First-principles data

Crystal & Symmetry & System & Functional & Remark & Result \\
\hline
cassiterite (SnO$_2$) & - & -3% (001) biaxial strain, out-of-plane dimension fixed & PBEsol & - & ⟨d$_{NN}$⟩ 2.004 Å; shortest O nearest-neighbour distance 2.004 Å; maximum distance from O to its first-shell neighbors 2.047 Å \\
antifluorite K$_2$S & - & - & GW (G0W0@LDA) & - & calculated lowest direct bandgap 4.318 eV \\
Hf$_2$TiN$_3$ (hafnium titanium nitride) & P-3m1 & at the lattice parameters of Hf$_2$TiC$_3$ & PBEsol & - & electrical resistivity at 300 K 27.0 μΩ-cm \\
CuAl2-type In$_2$Ag & - & +1% (001) biaxial strain & AM05 & doubtful & E$_{strain}$ 1.610 meV/atom \\